First-principles data

Ti-site-substituted SrTiO3 in the perovskite structure (1 Zr per 4 f.u.), (001) layer biaxially strained by -2%, P4 space group by PBEsol (remark: not checked against measurements; for one orientation of the dopants) => lowest Γ-point optical phonon frequency (20-atom cell, no LO-TO splitting) 61 cm^-1, highest optic-mode wavenumber at the Brillouin-zone centre (cell of 20 atoms, LO–TO splitting omitted) 828 cm^-1
Cu native-oxide surrogate, Cu2O(100) with 5.6 bridging OH per square nanometer, reaction O-H* + SiMe3(NMe2) → O-SiMe3* + HNMe2 (SiMe3(NMe2) = (dimethylamino)trimethylsilane), 1.43 nm² of surface per supercell by r2SCAN+rVV10 => Bader atomic charge of the O atom taking part in the reaction, at the transition state -1.19 e, Bader atomic charge of the H atom taking part in the reaction, at the transition state 0.48 e, Bader atomic charge of the Si atom taking part in the reaction, at the transition state 2.96 e, Bader atomic charge of the N atom taking part in the reaction, at the transition state -1.35 e